First-principles data

| crystal | space group | system | method | remark | result |
|---|---|---|---|---|---|
| monoclinic tungsten tetrachloride | C2/m | - | rev-vdW-DF2 | has imaginary modes | shortest Cl-Cl interatomic distance 3.077 Å; d_min(Cl-W) 2.301 Å; shortest W-W interatomic distance 2.652 Å |
| gas-phase reaction AlCl2(NHiPr) → AlHCl2 + HN=CMe2 | - | - | ωB97M-V//PBE0-D3(BJ) | not checked against measurements; the saddle lies below the separated products | one-step enthalpy of the transition state relative to the reactants at 298 K 127.8 kJ mol⁻¹; Gibbs free energy of activation at 298 K and 1 bar (one step) 130 kJ mol⁻¹; Gibbs free energy of activation at 500 K and 1 bar (one step) 131 kJ mol⁻¹; Gibbs free energy of activation at 700 K and 1 bar (one step) 131 kJ mol⁻¹ |
| gas-phase ion-pair formation e⁻ + As(OMe)3 → As(OMe)2⁺ + OCH3⁻ + e⁻ | - | - | ωB97M-V//ωB97X-D3(BJ) | not checked against measurements | Eth (thermochemical, 0 K) 8.72 eV |
| beta-silicon nitride | P6_3/m | substitutional iron impurity at the silicon site, charge 0, spin 2, about Cs symmetry, nucleus: N with 2 Si at 1.73 to 1.74 Å and 1 Fe at 1.81 Å, 1.81 Å from the atom with the most spin | r2SCAN on HSE06 geometries | the ground state is unsure | ∫(ρ↑ − ρ↓) dV over the atom's Voronoi cell 0.048 electrons |
| Cu native-oxide surrogate, Cu2O(100) with 5.6 bridging OH per square nanometer | - | bis(cyclopentadienyl)dihydridomolybdenum adsorbed, 1.43 nm² cell | transition-state theory on HSE06-D3(BJ)//r2SCAN+rVV10 | not checked against measurements | Ea(molecular desorption, 250 °C) in the Arrhenius rate law 1.08 eV; base-10 logarithm of the rate constant for desorption of the intact molecule in s⁻¹ at 150 °C 4.3; base-10 logarithm of the rate constant for desorption of the intact molecule in s⁻¹ at 250 °C 6.8; base-10 logarithm of the rate constant for desorption of the intact molecule in s⁻¹ at 350 °C 8.4; base-10 logarithm of the rate constant for desorption of the intact molecule in s⁻¹ at 450 °C 9.6 |
| amorphous InGaZnO4 of low density (4.75 g/cm³) | - | O atom (bonded to 3 In; 3.08 Å from the defect) at an O vacancy (charge 0; the missing O was bonded to 3 In; nearest metals In at 1.8 Å, In at 1.9 Å, In at 2.3 Å, Ga at 3.2 Å and Zn at 3.6 Å) | HSE06 on r2SCAN geometries | such values missed their lab check; a learned potential made the glass | ¹⁷O quadrupole coupling constant (C_Q) 6.21 MHz |
| amorphous Ga-Zn-O with Ga:Zn = 2:1 | - | O atom (bonded to 2 Ga and 1 Zn; 3.06 Å from the defect) at an O vacancy holding two H (charge 0; as two H on metals; the missing O was bonded to 3 Ga; nearest metals Ga at 1.6 Å, Ga at 2.2 Å, Ga at 3.1 Å, Zn at 3.2 Å and Ga at 3.3 Å) | r2SCAN meta-GGA | such values missed their lab check; a learned potential made the glass; the sign means little, as η is near 1 | ¹⁷O quadrupole coupling constant (C_Q) 5.34 MHz; ηQ 0.95 |
| HfO2(-111) (monoclinic, clean surface) | - | ordered monolayer of the thiol C18H38S (R-SH → RS* + H*, R = octadecyl, H* on a surface anion) | r2SCAN+rVV10 on rev-vdW-DF2 geometries | this kind of calculation missed its lab check; at one density or more, protons moved, so the layer isn't quite the equation's product | surface density that minimises the energy per molecule, of the two values 2.29 and 4.58 2.29 molecules/nm² |
| unsupported (011) nanosheet comprising 8 cationic layers of orthorhombic Pca21-ZrO2 | - | polar axis c, with 1 HF taken up on each face per 38 Å² cell | r2SCAN+rVV10 | not checked against measurements; includes the effect of the field from its faces' net charge; it may have no barrier to the lower form; only metastable | surface excess stress per side of the slab, parallel to the 5.27 Å cell axis (negative if compressive) -1.04 N/m; surface excess stress per side of the slab, at right angles to the 5.27 Å cell axis (negative if compressive) 0.65 N/m; magnitude of the shear component of the excess stress per face along the 5.27 Å axis 0.13 N/m |
| bare Mo(110) | - | reaction HfCl4 → HfCl3* + Cl* at a full inhibitor layer of ethanol (bound by EtOH → C2H5O* + ½ H2; 5.9 per nm²), 1.54 nm² cell | optB88-vdW//r2SCAN+rVV10 | not checked against measurements; a higher saddle may lie on the way; from a constrained structure, not a true saddle; includes a rearrangement of the surface; the inhibitors move aside, over an unknown barrier; the top may be a constrained point on the way into the layer | TS energy relative to separated reactants 0.41 eV; change in transition-state energy due to the inhibitor (inhibited − uninhibited, most favorable site on each) 3.17 eV |
| C at the Σ13 (320)[001] symmetric tilt grain boundary in fcc Cu | - | interstitial, 4.34 solute atoms per nm² | r2SCAN meta-GGA | - | closest C-Cu approach 1.79 Å; Bader charge qB of the C impurity -1.04 e; Δδn (normal expansion, relative to clean GB) 0.13 Å |
| gaseous ZrCl2(NMe2) | - | name: dichloro(dimethylamido)zirconium | ωB97X-D3(BJ) | - | Hirshfeld atomic charge of Zr 0.56 e; Hirshfeld charge q(Cl) per atom -0.24 e; Hirshfeld charge of the dimethylamido group -0.08 e; Hirshfeld spin on Zr 0.95; Hirshfeld spin population on each Cl atom 0.02; spin population (Hirshfeld) on N(CH3)2 0.01 |
| B at the symmetric [1-100] tilt grain boundary with (11-21) boundary plane in hcp Ru | - | one solute atom per 0.84 nm² | RPBE | only its sign in r2SCAN was checked against measurements | Rice-Wang embrittlement energy per solute atom, signed negative for embrittlers and positive for cohesion enhancers, solute at its lowest-energy site on either fracture surface -1.32 eV |
| Al(CH3)2Br adsorbed on Al-terminated Al3Ta(110) | - | - | detailed balance with unit sticking on optB88-vdW//rev-vdW-DF2 | the same calculation in rev-vdW-DF2 missed its lab check on binding energies | log10 k_des(200 °C) in s⁻¹ 2.6; log10 k_des(300 °C) in s⁻¹ 5.2; log10 k_des(400 °C) in s⁻¹ 7.1 |
| gallium arsenide | - | substitutional gold impurity at the gallium site, charge -2, no free-carrier scattering, 1e20 defects/cm³, 300 K, relaxation-time approximation | r2SCAN + T-matrix and Boltzmann transport | this method missed its lab check on dopants that give free carriers; the defect's scattering is probably a little low | frequency below which phonons carry 50% of the heat 2.1 THz; mean free path below which phonons carry 50% of the heat 89 nm |
| wurtzite AlN alloyed with La at 33.3% of the cation sites | - | (0001) film at -2% biaxial strain, one quasi-random Al32La16N48 cell | r2SCAN+rVV10 | this method missed its lab check | thickness-extensional coupling factor squared, k_t² 1.5 % |
| gas-phase dissociative ionization e⁻ + SiMe(NH2)3 → Si(NH2)3 + CH3⁺ + 2 e⁻ | - | - | ωB97M-V//ωB97X-D3(BJ) | not checked against measurements | Eth (thermochemical, 0 K) 13.83 eV |
| wurtzite GaN alloyed with Sc at 50% of the cation sites | - | (0001) film at -2% biaxial strain, one quasi-random Ga24Sc24N48 cell, uniform polarization reversal through the layered hexagonal structure | r2SCAN meta-GGA | not checked against measurements | ferroelectric switching barrier 308.2 meV per formula unit; energy offset of the reversed-polarization state from the starting state, without dopant migration 1.0 meV per formula unit |
| the gas-phase dissociative electron attachment e⁻ + GeF(OH) → GeF⁻ + OH | - | - | ωB97M-V//ωB97X-D3(BJ) | not checked against measurements | Eth (thermochemical, 0 K) 3.70 eV |
| CH3C(CH2)(CH3)NH2* → CH3C(CH2)2NH2* + H* on the Mo/N-terminated β-Mo2N(001) surface | - | - | harmonic transition-state theory on optB88-vdW//rev-vdW-DF2 | the same calculation in rev-vdW-DF2 missed its lab check on barriers | 200 °C forward rate constant, log10(k/s⁻¹) 6.2; 300 °C forward rate constant, log10(k/s⁻¹) 7.3; 400 °C forward rate constant, log10(k/s⁻¹) 8.1; log10 of the reverse rate constant in s⁻¹ at 300 °C, per site at unit coverages 4.0 |
| an isolated pair of neutral Cr and In atoms | - | lowest electronic state found | scalar-relativistic r2SCAN | - | highest occupied molecular orbital (HOMO) energy at r = 0.6 Å -3.99 eV; highest occupied molecular orbital (HOMO) energy at r = 0.7 Å -3.67 eV; highest occupied molecular orbital (HOMO) energy at r = 0.8 Å -3.88 eV; highest occupied molecular orbital (HOMO) energy at r = 0.9 Å -4.01 eV; highest occupied molecular orbital (HOMO) energy at r = 1 Å -4.32 eV; highest occupied molecular orbital (HOMO) energy at r = 1.1 Å -4.39 eV |
| non-crystalline In–Ga–Zn oxide with [In]:[Ga]:[Zn] = 1:1:2 | - | O atom (neighbours Zn at 1.96 Å (which has 4 O), In at 2.05 Å (4 O), In at 2.14 Å (5 O); 2.45 Å from the defect) at an O vacancy (charge +2; the missing O was bonded to 2 In and 1 Ga; nearest metals In at 2.2 Å, Ga at 2.5 Å, In at 2.5 Å, Zn at 3.4 Å and In at 3.9 Å), 1 eV broadening, energy scale calibrated to ZnO's measured peak | r2SCAN with half a core hole | such values missed their lab check; a learned potential made the glass; includes a lasting rearrangement of the glass | O K-edge XANES onset energy at σ = 0.25 Mb 530.66 eV; O K-edge XAS centroid (528–548 eV) 538.19 eV; O K-edge XAS peak position (1st of 2 peaks) 532.1 eV; E_peak (O K-edge XAS, 2nd of 2 peaks) 537.0 eV |
| (2×1)-reconstructed Si(100) surface with each dimer atom capped by one H | - | C atom (in C13H17HfO; bonded to 3 H and O) of the adsorbed product of the step Si-H* + Hf(MeCp)2Me(OMe) → Si-Hf(MeCp)2(OMe)* + CH4, coverage 0.85 per nm² | PBEsol ΔSCF on r2SCAN+rVV10 geometries | not checked against measurements; the product may have lower forms | core-level C 1s binding-energy shift (relative to C bonded to 3 H and O in gaseous Hf(MeCp)2Me(OMe)) -0.42 eV |
| gaseous Zr(C11H23N2)(C5Me5)(Me)2 (C11H23N2 has SMILES CCN=C([N-]C(C)(C)C)C(C)(C)C) | - | from the crystal with space group P21/c, 4 formula units per primitive cell, an ordered model of a disordered crystal | rev-vdW-DF2 | - | permanent dipole moment 2.84 D; mean Zr-N bond length 2.286 Å; mean Zr-C bond length 2.484 Å |